Compound, Space group, Functional, v_t (polycrystal) [km/s], Debye temperature from elastic wave velocities [K]
CoMg7Zn, P-6, PET-OMat-S (machine-learned potential), 2.841, 349.0
ZrNb2CrC4, R3m, DFT-PBEsol, 5.025, 751.2
LaSeS, Cm, MACE-MPA-0+D3(BJ) (machine-learned potential), 2.054, 228.8
Ba3ZnNi2O6, C2, hybrid DFT (HSE06), 2.489, 325.1
SrCaCd2P3, Cm, PET-OMAD-S (machine-learned potential), 2.718, 317.6
Ca2Ti3PbO10, P-1, MACE-MPA-0+D3(BJ) (machine-learned potential), 3.109, 438.1
Nb4Cr2RuPd, Pm, PET-OMat-S (machine-learned potential), 3.078, 408.3
ordered Zr0.25Ti0.75Pd3, P-3m1, EAM (force field), 1.831, 244.2
MgY2CrB, P4/mmm, DFT-PBEsol, 3.183, 380.9
Co2CuAgAl4, C222, DFT (r2SCAN), 3.573, 504.9
ordered Ta0.25Nb0.75Ni, I4mm, MACE-MPA-0 (machine-learned potential), 2.292, 314.2
La3YPtCu3, Pmm2, MACE-MPA-0 (machine-learned potential), 1.392, 160.5